80° (-8 5 3 1)/(1 3 -4 -11) asymmetric GB in hcp Ru | r2SCAN + Landauer transport (remark: this method missed its lab check) | RA 0.628 fΩ m² | R̄ (incident from (-8 5 3 1) grain) 46.0 % | R̄ (incident from (1 3 -4 -11) grain) 54.7 % | Landauer conductance per unit area 0.8011 ×10¹⁵ S/m²
4H-carborundum (P6_3mc), carbon–hydrogen defect pair (C_{Si}–H_{i}), 4H polytype, charge 0, spin 1/2, on the hexagonal site of Si, about Cs symmetry, nucleus: H with 1 C at 1.09 Å, part of the defect, 1.65 Å from the atom with the most spin | HSE06 | isotropic component of the ¹H hyperfine tensor -29.4 MHz | ¹H anisotropic hyperfine constant b (A∥ = a + 2b) 23.2 MHz | ∫(ρ↑ − ρ↓) dV over the atom's Voronoi cell 0.054 electrons | l = 0 projected spin population in the atom's PAW sphere -0.007 electrons | atomic p spin population ρ_p (PAW sphere) 0.010 electrons
a-InGaZnO4 (cooling rate 270 K/ps), O atom (bonded to 1 In and 3 Zn; 2.66 Å from the defect) at an O vacancy holding two H (charge 0; as two H on metals; the missing O was bonded to 2 In and 1 Ga; nearest metals Ga at 1.8 Å, In at 2.3 Å, Zn at 2.8 Å, In at 2.9 Å and Zn at 3.5 Å) | LAK on r2SCAN geometries (remark: such values missed their lab check; a learned potential made the glass; includes a lasting rearrangement of the glass) | ¹⁷O C_Q 2.12 MHz
Al(C2H5)3* → Al(C2H5)2* + C2H5* on the Al/Sc-terminated Al3Sc(111) surface with 16.4 preadsorbed Al atoms/nm², 1.16 nm² cell | r2SCAN+rVV10//rev-vdW-DF2 (remark: the same calculation in rev-vdW-DF2 missed its lab check on clean surfaces' barriers) | transition-state energy referenced to the vapour-phase reactant -1.31 eV | ΔΔE_TS (covered − clean, each vs. gas phase) 0.03 eV
amorphous Si3N4 surface with 4.3 NH2 nm⁻² and 4.3 NH nm⁻², inhibitor layer of benzaldehyde (bound by benzaldehyde + H* → C7H7O*), 1.16 nm² cell, 0.9 molecules per nm² | r2SCAN+rVV10 (remark: one patch of a glass that a learned potential made; the slab has a lower form; this layer may not form) | HOMO level of the slab relative to vacuum -5.12 eV | energy of the slab's lowest empty electronic level with the vacuum level at zero -1.31 eV
rutile tin(IV) oxide (P4_2/mnm), aluminum–vacancy defect pair (Al_{Sn}–v_{O}), charge +2, spin 1/2, about Cs symmetry, nucleus: Sn with 6 O at 2.04 to 2.13 Å, 4.61 Å from the atom with the most spin, mean of 2 alike | DD-PBE0 on HSE06 geometries | ∫(ρ↑ − ρ↓) dV over the atom's Voronoi cell 0.000 electrons
the gas-phase dissociative electron attachment e⁻ + SiF3(OAc) → SiF2(OAc) + F⁻ | PBE0-D3(BJ)//ωB97X-D3(BJ) (remark: not checked against measurements) | thermochemical threshold at 0 K 3.49 eV
bare Mo(110), diethylzinc adsorbed, 1.12 nm² cell, gas at 10 Pa | transition-state theory on rev-vdW-DF2//r2SCAN+rVV10 (remark: this method missed its lab check on desorption) | lg θ_eq for molecular adsorption at 250 °C, with no reactions considered 0.0
acetic acid adsorbed on hydroxylated monoclinic HfO2(-111), with 2.3 terminal OH, 2.3 bridging OH and 2.3 H2O per nm², coverage 0.76 per nm², intact | RPA@PBEsol//r2SCAN+rVV10 (remark: not checked against measurements; at best metastable, as a reacted form is lower in r2SCAN+rVV10) | binding energy to the surface (negative if bound) -1.24 eV
amorphous Al2O3 film surface with an areal OH density of 7.2/nm², reaction [C2H3O2]* + MoF6 → F* + [C2H3O2]MoF5* at a full inhibitor layer of acetic acid (bound by AcOH + OH* → C2H3O2* + H2O; 5.4 per nm²), less one molecule per cell,, 1.11 nm² cell | HSE06-D3(BJ)//r2SCAN+rVV10 (remark: not checked against measurements; from a constrained structure, not a true saddle; one patch of a glass that a learned potential made; the reference layer relaxed to a lower form; the slab has a lower form) | transition-state energy relative to the separated reactants 0.25 eV | transition-state energy relative to the adsorbed state 0.78 eV
an isolated pair of neutral Kr and Hg atoms, lowest electronic state found, classical scattering by the repulsive part of the potential, Hg striking Kr at rest, by laboratory energy | scalar-relativistic r2SCAN (remark: not checked against measurements) | nuclear stopping cross section at 339 eV 751 eV Å² | nuclear stopping cross section at 1018 eV 1440 eV Å² | nuclear stopping cross section at 3394 eV 2740 eV Å² | nuclear stopping cross section at 10181 eV 4490 eV Å²
bixbyite indium sesquioxide (Ia-3), ruthenium dopant on an indium site, charge +2, spin 3/2, on the In site with 6 O at a mean 2.18 Å, about S6 symmetry, nucleus: O with 4 In at 2.11 to 2.25 Å, 4.01 Å from the atom with the most spin, mean of 6 alike | r2SCAN on HSE06 geometries | ¹⁷O NQCC 1.67 MHz | ∫(ρ↑ − ρ↓) dV over the atom's Voronoi cell 0.005 electrons